MgLiCuSiSTe₃ in P1, no. 1
functional: hybrid DFT (HSE06)
E_mix (ref. MgCu₂SiSTe₃ and MgLi₂SiSTe₃, both Cm): 1.421 meV/atom